First-principles data

When Nb1 Pd6 Zn1 in P4/mmm, No. 123 is calculated with HSE06 hybrid DFT, the calculated bandgap energy is 0.00 eV. When Ag1 Pt1 Sc1 in P21/m, No. 11 is calculated with DFT (PBEsol), the calculated bandgap energy is 0.00 eV. We ran r2SCAN meta-GGA on a (100) slab of Ag5 Al3 (about 9 Å thick ({103} on the underlying tetragonal axes), with Cu for the outermost Ag) and found that its calculated bandgap energy is 0.00 eV. When O3 W1 in R-3c, No. 167 is calculated with DFT (PBEsol), the calculated bandgap energy is 0.60 eV. In the lab, O3 W1 (monoclinic) shows a band gap of 2.6 eV (approximate value). When Mo2 Ru1 Ti2 in I4/mmm, No. 139 is calculated with rev-vdW-DF2, the calculated bandgap energy is 0.00 eV. We ran HSE06 hybrid DFT on a (10-10) slab of As2 Mn1 Sc6 (about 12 Å thick (on the ordered crystal's own axes), with La for the outermost Sc) and found that its calculated bandgap energy is 0.00 eV. We ran optB88-vdW on a (110) slab of Mo1 Ni1 Ti2 in P4/mmm, No. 123 (8.7 Å film) and found that its calculated bandgap energy is 0.00 eV. We ran r2SCAN meta-GGA on Ga3 Hf3 Zn1 in C2/m, No. 12 and found that its calculated bandgap energy is 0.00 eV. We ran HSE06+D3 on Br1 Cl5 H1 Os1 in Cm, No. 8 and found that its calculated bandgap energy is 1.92 eV. We ran GW (G0W0@PBE) on SrAl2S4 in Cccm and found that its calculated bandgap energy is 5.30 eV. We ran HSE06 hybrid DFT on a (010) slab of H1 Na1 Sb2 Sr3 in Immm, No. 71 (12.2 Å film) and found that its calculated bandgap energy is 0.51 eV. We ran DFT (PBEsol) on a (11-20) slab of Cu1 Mg1 S2 in P3m1, No. 156 (3.8 Å film) and found that its calculated bandgap energy is 0.00 eV. We ran HSE06 hybrid DFT on BaMgAg in I4/mmm and found that its calculated bandgap energy is 0.00 eV. When a (100) slab of C1 Ge1 Si1 in I-4m2, No. 119 (8.3 Å film) is calculated with DFT (PBEsol), the calculated bandgap energy is 0.00 eV. We ran DFT (PBEsol) on Ni3 Pd1 Sc3 Ti1 in C2/c, No. 15 and found that its calculated bandgap energy is 0.00 eV. We ran HSE06 hybrid DFT on a (110) slab of Al4 Cu5 in I4/mmm, No. 139 (11.1 Å film) and found that its calculated bandgap energy is 0.00 eV. We ran HSE06 hybrid DFT on S4 Si1 Sn2 in Cm, No. 8 (remark: doubtful: the cells may differ in a second way, such as a distortion that only some of them made, so their differences needn't come from the stated change) and found that its calculated bandgap energy is 2.47 eV. Measurements on S4 Si1 Sn2 (monoclinic, P21/c) find a band gap of 2.0 eV. When a nanosheet of Hf1 S2 Te2 V1 is calculated with rVV10, the calculated bandgap energy is 0.00 eV. When ordered GeSe0.5Te0.5 in Pmc21, No. 26 is calculated with DFT-LDA, the calculated bandgap energy is 0.52 eV. When the (110) surface of RuSn in Pm-3m (4.5 Å film) is calculated with PBEsol+DMFT, the calculated bandgap energy is 0.00 eV. We ran HSE06 hybrid DFT on a (100) film of Sr2Ni3 (about 8 Å thick) and found that its calculated bandgap energy is 0.00 eV. When HfZr2Ti2N5 in Immm is calculated with WC, the calculated bandgap energy is 0.00 eV. When a (10-11) slab of Cr2 O6 Y1 in P-31m, No. 162 (12.7 Å film) is calculated with HSE12s, the calculated bandgap energy is 2.02 eV. When Bi1 Ge1 Y1 in Cmcm, No. 63 is calculated with HSE06 hybrid DFT, the calculated bandgap energy is 0.00 eV.